First-principles data

Compound	Symmetry	Functional	Result
Gd2FeSbO7	No. 74	r2SCAN+U	density-of-states mass of conduction electrons 2.6 m_e; effective conduction band density of states (300 K) 1e+20 cm^-3; splitting between the lowest CB and the next like-spin CB 0.26 eV; hole effective mass 2.7 m_e; valence band DOS mass 5.0 m_e; hole effective density of states (Nv) at 300 K 2.8e+20 cm^-3
Ca2TeI2	R-3m	r2SCAN+rVV10	density-of-states mass of conduction electrons 3.3 m_e; effective conduction band density of states (300 K) 1.5e+20 cm^-3; energy distance from the lowest conduction band to the next 1.16 eV; hole effective mass 1.0 m_e; valence band DOS mass 2.2 m_e; hole effective density of states (Nv) at 300 K 8.4e+19 cm^-3